Calculated properties

compound; space group; system; functional; result
V2MoN3; R32; on the lattice of Ta2MoN3; HSE12s; lowest optical phonon at the zone centre (negative if imaginary) 136.4 cm⁻¹
Cd4SSeTe2; P-42m; applied [001]–[100] shear of +2.25%; DFT (r2SCAN); lowest optical phonon at the zone centre (negative if imaginary) 39.41 cm⁻¹
monoclinic NiTi; -; ε_[100] = +1%, uniaxial; hybrid DFT (HSE06); lowest optical phonon at the zone centre (negative if imaginary) 157.8 cm⁻¹
Co2FeSi; Fm-3m; +2.25% biaxial strain in the (001) plane; PET-OMat-S (machine-learned potential); lowest optical phonon at the zone centre (negative if imaginary) 193.1 cm⁻¹
Cu2In3; P-3m1; -; DFT-PBEsol; lowest optical phonon at the zone centre (negative if imaginary) 68.31 cm⁻¹
zinc-blende cadmium(II) telluride; -; applied [001]–[110] shear of +3%; hybrid DFT (HSE06); lowest optical phonon at the zone centre (negative if imaginary) 134.9 cm⁻¹
Li2HfI6; P-31m; -; DFT (LDA); lowest optical phonon at the zone centre (negative if imaginary) 47.67 cm⁻¹
Hf4GaGeC2; P-6m2; -; DFT-PBEsol; "lowest optical phonon at the zone centre (negative if imaginary) 55.99 cm⁻¹; resistivity from phonons at 300 K (in the basal plane) 17.77 μΩ cm; resistivity from phonons at 300 K (along c) 30.48 μΩ cm; electron-phonon coupling constant λ 0.321; electrons' mean free path at 300 K 9.116 nm"
PdGeTe; F-43m; -; hybrid DFT (HSE06); lowest optical phonon at the zone centre (negative if imaginary) 104.5 cm⁻¹
Cs2RbMg3H9; R-3m; -2% uniaxial strain along [11-20]; hybrid DFT (HSE06); lowest optical phonon at the zone centre (negative if imaginary) 55.71 cm⁻¹
Sn8S3Se4Te; R3m; -; DFT (r2SCAN); lowest optical phonon at the zone centre (negative if imaginary) 21.11 cm⁻¹
Na2SiS3; Cmc21; on the lattice of Ag2SiS3; r²SCAN+D3(BJ)-ATM; "lowest optical phonon at the zone centre (negative if imaginary) -36.66 cm⁻¹; mean electronic relative permittivity 3.727; long-wavelength refractive index (mean over directions) 1.931"
cubic BAs; F-43m; +1.6% uniaxial strain along [110], other dimensions held; DFT-PBEsol; lowest optical phonon at the zone centre (negative if imaginary) 671.5 cm⁻¹
LaScGe2O7; C2; -; DFT (r2SCAN); lowest optical phonon at the zone centre (negative if imaginary) 82.11 cm⁻¹
CsZnTlCl4; I4mm; -; DFT (LDA); lowest optical phonon at the zone centre (negative if imaginary) 30.97 cm⁻¹
LaAgOSe; P4/nmm; -1% uniaxial strain along [001]; r²SCAN+D3(BJ)-ATM; "lowest optical phonon at the zone centre (negative if imaginary) 46.00 cm⁻¹; mean electronic relative permittivity 6.774; long-wavelength refractive index (mean over directions) 2.603"
B1 cadmium monoxide; -; (001) plane strained biaxially by +1.6%, remaining dimensions unchanged; PET-OMAD-S (machine-learned potential); lowest optical phonon at the zone centre (negative if imaginary) 220.7 cm⁻¹
KCaAs; P4/nmm; -; DFT-PBEsol; "lowest optical phonon at the zone centre (negative if imaginary) 49.76 cm⁻¹; mean electronic relative permittivity 5.932; long-wavelength refractive index (mean over directions) 2.436"
LiBa2NbO6; Fm-3m; -; DFT-PBEsol; lowest optical phonon at the zone centre (negative if imaginary) 107.0 cm⁻¹
ZnLuNO; Pmma; -; r²SCAN+D4; "lowest optical phonon at the zone centre (negative if imaginary) -81.90 cm⁻¹; mean electronic relative permittivity 5.331; long-wavelength refractive index (mean over directions) 2.309"
Rb4Li2BiSb; Amm2; ε_[001] = +1.5%, uniaxial; PET-OMat-S (machine-learned potential); lowest optical phonon at the zone centre (negative if imaginary) 37.26 cm⁻¹
anatase titanium(IV) oxide; -; applied [100]–[001] shear of +4.5%; DFT (r2SCAN); lowest optical phonon at the zone centre (negative if imaginary) 137.1 cm⁻¹
HfTi3Si2C6; P3m1; -; PET-OMat-S (machine-learned potential); lowest optical phonon at the zone centre (negative if imaginary) 44.72 cm⁻¹
HfSn3S4Se4; P3m1; -; r²SCAN+D3(BJ); lowest optical phonon at the zone centre (negative if imaginary) 56.81 cm⁻¹